{"formula": "initially unpassivated silicon (111), 2×2 adatom model with rest atoms, after adsorbing 10.4 fluorine atoms per nm²", "case": "reaction 1/2 F2(g) → F(surface), simulation cell with a 1.53 nm² cross-section parallel to the surface", "xc": "r2SCAN+rVV10", "remark": "this method missed its lab check on metals; a rebuilt layer, which a real surface needn't reach", "mean reaction energy (from zero up to this coverage) [eV]": -4.70, "mean reaction energy (from 7.8 per nm² up to this coverage) [eV]": -4.61}
{"formula": "(2×1)-reconstructed Ge(100) with one Cl on every dimer atom after Cl→F exchange of 6.3 per nm²", "case": "reaction Cl(surface) + 1/2 F2(g) → F(surface) + 1/2 Cl2(g), simulation cell with a 1.28 nm² cross-section parallel to the surface", "xc": "r2SCAN+rVV10", "remark": "this method missed its lab check on metals", "mean reaction energy (from zero up to this coverage) [eV]": -1.51}